Computed values

CoNiSi [F-43m, no. 216]; PET-OMat-S (machine-learned potential) (remark: without LO-TO splitting); highest optical phonon frequency at Γ: 324 cm⁻¹
NbW2Ge6 [C222]; PET-MAD-S 1.6 (machine-learned potential) (remark: without LO-TO splitting); highest optical phonon frequency at Γ: 263 cm⁻¹
hafnium oxide (HfO₂) [Pbca, no. 61]; r²SCAN (remark: without LO-TO splitting); highest optical phonon frequency at Γ: 792 cm⁻¹ [experiment: HfO2 (monoclinic, P21/c): highest zone-centre phonon = 774 cm⁻¹ (highest Raman-active mode, Raman spectroscopy)]
SnGeSi₄ [P3m1, no. 156]; GFN1-xTB (tight binding) (remark: without LO-TO splitting); highest optical phonon frequency at Γ: 427 cm⁻¹
PdNiSn2 [Pmn21]; PET-OMat-S (machine-learned potential) (remark: without LO-TO splitting); highest optical phonon frequency at Γ: 199 cm⁻¹
CdHgSe₂ [P3m1, no. 156], (11-20)-plane biaxial strain: -4.5%; GGA-PBEsol (remark: without LO-TO splitting); highest optical phonon frequency at Γ: 194 cm⁻¹
GaAlBN₃ [P3m1, no. 156]; PET-OMAD-S (machine-learned potential) (remark: without LO-TO splitting); highest optical phonon frequency at Γ: 1079 cm⁻¹
Ti₃InN₄ [Pm-3m, no. 221]; r²SCAN (remark: without LO-TO splitting); highest optical phonon frequency at Γ: 638 cm⁻¹
Ga4TeSeS2 [P3m1]; PBE+D3(BJ) (remark: without LO-TO splitting); highest optical phonon frequency at Γ: 328 cm⁻¹
ZrTaC₂ [R-3m, no. 166]; r²SCAN (remark: without LO-TO splitting); highest optical phonon frequency at Γ: 697 cm⁻¹
InAlO₃ [P6₃/mmc, no. 194], under 1.5 GPa pressure; GGA-PBEsol (remark: without LO-TO splitting); highest optical phonon frequency at Γ: 769 cm⁻¹
TiMoC [I-4m2, no. 119]; PET-OMat-S (machine-learned potential) (remark: without LO-TO splitting); highest optical phonon frequency at Γ: 720 cm⁻¹
chalcopyrite copper aluminum ditelluride; GGA-PBE (remark: without LO-TO splitting); highest optical phonon frequency at Γ: 306 cm⁻¹
HfNbSi₄ [Amm2, no. 38]; PET-MAD-S 1.6 (machine-learned potential) (remark: without LO-TO splitting); highest optical phonon frequency at Γ: 450 cm⁻¹
tetragonal germanium dioxide, uniaxially strained by -1% along [100]; GGA-PBEsol (remark: without LO-TO splitting); highest optical phonon frequency at Γ: 821 cm⁻¹ [experiment: unstrained GeO2 (rutile, P42/mnm): highest zone-centre phonon = 870 cm⁻¹ (B2g Raman)]
MgHg2SeTe2 [P3m1]; r²SCAN (remark: without LO-TO splitting); highest optical phonon frequency at Γ: 291 cm⁻¹
Sr₂ZrPbO₆ [P4/mmm, no. 123], in the unit cell of Ba₂ZrPbO₆; MACE-MPA-0+D3(BJ) (machine-learned potential) (remark: without LO-TO splitting); highest optical phonon frequency at Γ: 697 cm⁻¹
Th₅Sn₃ [P6₃/mcm, no. 193]; SevenNet-l3i5 (machine-learned potential) (remark: without LO-TO splitting); highest optical phonon frequency at Γ: 132 cm⁻¹
Ti2SiGe [P-6m2], -1.6% biaxial strain in the (0001) plane; optB88-vdW (remark: without LO-TO splitting); highest optical phonon frequency at Γ: 395 cm⁻¹
PtIr₃Si₄ [P4mm, no. 99]; PET-OMat-S (machine-learned potential) (remark: without LO-TO splitting); highest optical phonon frequency at Γ: 390 cm⁻¹
Zn₃Pb₅O₈ [Imm2, no. 44]; SevenNet-0 (machine-learned potential) (remark: doubtful: it relaxed to a cell whose proportions differ from the given one's by over 8%; without LO-TO splitting); highest optical phonon frequency at Γ: 528 cm⁻¹
diamond cubic lead; GGA-PBE (remark: without LO-TO splitting); highest optical phonon frequency at Γ: 105 cm⁻¹
GeS, sheet, -1.2% uniaxial strain in its plane, at right angles to a shortest lattice vector; GGA-PBEsol (remark: without LO-TO splitting); highest optical phonon frequency at Γ: 337 cm⁻¹
B₂NP [R3m, no. 160]; PET-MAD-S 1.6 (machine-learned potential) (remark: without LO-TO splitting); highest optical phonon frequency at Γ: 1008 cm⁻¹